According to derived from Berry phases for the Born charges (r²SCAN+U), ZrWO₄ in P2/c, #13 has a largest principal value of Z*(W) of 5.83 e.